According to LAK ΔSCF on r²SCAN geometries, a Si atom (bonded to 2 O at 1.63 to 1.71 Å, 1 N at 1.76 Å and 1 Si at 2.56 Å; 1.4 Å from the defect's centre; 2.0 Å into the amorphous SiO2 from the electrode's outer plane) at an O vacancy (2.0 Å into the amorphous SiO2 from the electrode's outer plane) in a stack of metal-insulator-metal stack (amorphous SiO2, TiN(001) electrodes, O excess of 1.7 atoms/nm²) (remark: atoms' shifts narrowly missed their lab check; one small model of the interface; the oxide's binding energies are probably too high) has a core-level Si 2p binding energy (from the Fermi level, calibrated to one measured line) of 102.59 eV.